First-principles data

crystal & space group & theory & remark & result \\
\hline
BaCa3Au6Cu2 & R3m & vdW-DF-cx & doubtful: it includes the strain energy of another functional's geometry & heat of formation -0.48 eV/atom \\
InKI3 & R-3 & DD-PBE0 & - & theoretical energy band gap 1.44 eV \\
Ag2FeSc6 & Amm2 & DFT-LDA & doubtful: it includes the strain energy of another functional's geometry & heat of formation -0.17 eV/atom \\
Sc3AlGaN5 & Imm2 & GGA-PBEsol & - & isotropic aggregate VS 5.407 km/s; elastic-constant Debye temperature TD 817.6 K \\
PtPd2Al & Fmmm & MACE-MPA-0 (machine-learned potential) & without LO-TO splitting & highest optical phonon frequency at Γ 309 cm^-1 \\
Al2CoMn & P4/mmm & r²SCAN & doubtful & orbital magnetic moment of the most magnetic element 0.011 Bohr magnetons \\
AlKSeS & C2 & GGA-PBEsol & - & volume per atom 27.8 Å³ per atom \\
Zn3BeTeS3 & Amm2 & PET-OMAD-S+D3(BJ) (machine-learned potential) & - & isotropic shear modulus μ (Hill approximation) 34.87 GPa; Hill-averaged Young's modulus 90.71 GPa; Poisson's ratio (Voigt–Reuss–Hill average) 0.300; longitudinal sound speed in the polycrystalline material 5.140 km/s; isotropic aggregate VS 2.745 km/s; elastic-constant Debye temperature TD 340.7 K \\
Hf2PdSb3 & P-4m2 & PET-OMat-S (machine-learned potential) & - & volume per atom 22.3 Å³ per atom \\
Al3Ga2InN6 & P3m1 & DFT-LDA & - & theoretical energy band gap 1.22 eV \\
Pt3AuY2 & P4mm & GGA-PBEsol & - & volume per atom 19.1 Å³ per atom \\
MgZrIrCo & F-43m & MS2 & - & near-Fermi-level density of states (DOS, window half-width ≈ 0.4 eV) 0.374 states/eV per atom \\